DFT results

Formula  Space group  Case  Theory  Density of states within about 0.2 eV of the Fermi energy [states/eV per atom]
P4V  C2/c, #15  -2.4% (100) biaxial strain  r2SCAN+rVV10  0.420
B3V  R-3m, #166  at the lattice parameters of WB3  BLYP  0.527